Calculated properties

Q: What does HSE06 give for ZrMoSiGe [Pmm2]?
A: The density of states within about 0.2 eV of the Fermi level is 0.455 states/eV per atom.

Q: What does PBEsol give for Hf2V3Pt [R-3m] (under uniaxial strain of -1.5% in the [0001] direction)?
A: The volume is 15.8 Å³ per atom.

Task: estimate the HSE06 result for HfZrGe2O8 [Cm] (constrained to the HfTiGe2O8 lattice).
Answer: calculated band gap 5.94 eV

Task: estimate the HSE06 result for LaPtCu4 [F-43m].
Answer: density of states within about 0.2 eV of the Fermi level 0.476 states/eV per atom, shear modulus (Hill average) 37.87 GPa, Young's modulus (Hill average) 102.0 GPa, elastic constant C11 163.8 GPa, elastic constant C12 85.49 GPa and elastic constant C44 37.04 GPa

Task: estimate the MACE-MPA-0 (machine-learned potential) result for TaNb2Au6Ga3 [Cmmm].
Answer: transverse speed of sound in a polycrystal 1.188 km/s and elastic Debye temperature 155.6 K

Q: What does PET-MAD-S 1.6 (machine-learned potential) give for NbW2Mo [Fm-3m]?
A: The volume is 16.4 Å³ per atom.

Task: estimate the MACE-MPA-0 (machine-learned potential) result for Ti2NbSb [P4/mmm] (remark: without LO-TO splitting).
Answer: top optical phonon 197 cm⁻¹

Q: What does r2SCAN give for CuAg2Al3S6 [C2]?
A: The mean electronic relative permittivity is 5.528 and the long-wavelength refractive index (mean over directions) is 2.351.

Q: What does r2SCAN give for Y2PdGe [Amm2]?
A: The density of states within about 0.2 eV of the Fermi level is 0.431 states/eV per atom, the mean Fermi velocity is 3.799 10⁵ m/s, the Drude plasma energy (mean over directions) is 2.802 eV and the resistivity times mean free path, ρλ (mean over directions) is 27.77 10⁻¹⁶ Ω m².

Q: What does PBEsol give for Ba2Au4ZnGaIn2 [C222]?
A: The lattice constant a is 6.351 Å, the lattice constant b is 11.77 Å, the lattice constant c is 6.400 Å, the density is 9.903 g/cm³ and the mean distance to the nearest neighbour is 2.871 Å.

Task: estimate the LDA result for BaRhGe3 [Fmm2].
Answer: density of states within about 0.4 eV of the Fermi level 0.437 states/eV per atom

Task: estimate the PBEsol result for ScGa4N5 [I4/m] (remark: without LO-TO splitting).
Answer: top optical phonon 636 cm⁻¹

Q: What does MACE-MPA-0 (machine-learned potential) give for ZrGe (zirconium monogermanide) [P63/mmc] (remark: doubtful: it relaxed to a cell whose proportions differ from the given one's by over 8%)?
A: The energy of formation is -0.60 eV per atom.

Q: What does r2SCAN-L give for Mg3Sc2Rh [P4/mmm]?
A: The calculated band gap is 0.00 eV.

Task: estimate the PBEsol result for ZrRhPtAu [Pmmm].
Answer: elastic Debye temperature 346.5 K

Task: estimate the r2SCAN result for 3C-carborundum [F-43m] ((110) biaxial strain, ε = +0.5%).
Answer: energy relative to the unstrained cell 0.939 meV/atom and mean in-plane stress, positive in tension 2.893 GPa

Q: What does r2SCAN give for LaCo2B2 [I4/mmm] ((001) biaxial strain, ε = -2%)?
A: The strain normal to the (001) plane is 1.819 %.

Task: estimate the r2SCAN-L result for NbTiZnIn [P4mm].
Answer: density of states within about 0.2 eV of the Fermi level 0.638 states/eV per atom and mean Fermi velocity 3.242 10⁵ m/s

Task: estimate the r2SCAN result for V3Al [P4/mmm].
Answer: density of states within about 0.2 eV of the Fermi level 0.700 states/eV per atom, mean Fermi velocity 3.012 10⁵ m/s, Drude plasma energy (mean over directions) 3.707 eV, Drude plasma energy (in the basal plane) 4.176 eV, Drude plasma energy (along c) 2.517 eV and resistivity times mean free path, ρλ (mean over directions) 12.44 10⁻¹⁶ Ω m²

Task: estimate the mBJ result for MgScNO [P4/mmm].
Answer: calculated band gap 1.92 eV

Task: estimate the rVV10 result for SnSeS4 [P2/m] (at p = 2 GPa) (remark: without LO-TO splitting).
Answer: top optical phonon 325 cm⁻¹

Task: estimate the PET-OMAD-S (machine-learned potential) result for Pb2CaAsBr2Cl [P4/mmm].
Answer: bulk modulus 36 GPa

Task: estimate the r2SCAN+rVV10 result for GaAl3N3Sb [P3m1].
Answer: volume 14.4 Å³ per atom

Q: What does LDA give for TiSe (titanium(II) selenide) [P-6m2]?
A: The density of states within about 0.2 eV of the Fermi level is 0.209 states/eV per atom and the mean Fermi velocity is 2.270 10⁵ m/s.

Q: What does PBEsol give for InAlO3 [Pmn21]?
A: The lowest optical phonon at the zone centre (negative if imaginary) is -103.1 cm⁻¹, the mean electronic relative permittivity is 3.095 and the long-wavelength refractive index (mean over directions) is 1.759.

Q: What does LDA give for Rb2NaInI4 [P2/m] (remark: doubtful: it includes the strain energy of another functional's geometry)?
A: The energy of formation is -1.38 eV per atom.

Task: estimate the r2SCAN result for V6Mo3AlZn2 [Immm].
Answer: density of states within about 0.4 eV of the Fermi level 0.938 states/eV per atom, shear modulus (Hill average) 49.58 GPa, Young's modulus (Hill average) 137.1 GPa, highest zone-centre vibration of the computed cell 370.6 cm⁻¹, energy of mixing from V2MoAl and V2MoZn in the Fm-3m structure -1.222 meV/atom and Poisson's ratio (Hill average) 0.382

Task: estimate the vdW-DF-C09 result for ScAg2Zn3 [P6/mmm].
Answer: energy of formation -0.20 eV per atom

Task: estimate the PBEsol result for In5N2As3 [Imm2] (remark: without LO-TO splitting).
Answer: top optical phonon 525 cm⁻¹

Task: estimate the HSE06 result for TaGe2 (tantalum digermanide) [I4/mmm].
Answer: energy of formation -0.23 eV per atom

Task: estimate the r2SCAN+D3(BJ) result for RbNa2AgS2 [Pnnm] (remark: doubtful: it includes the strain energy of another functional's geometry).
Answer: energy of formation -1.03 eV per atom

Q: What does DSH give for MgAs2 [I4122] (+5.4% [110]/[001] shear strain)?
A: The calculated smallest direct gap is 1.501 eV.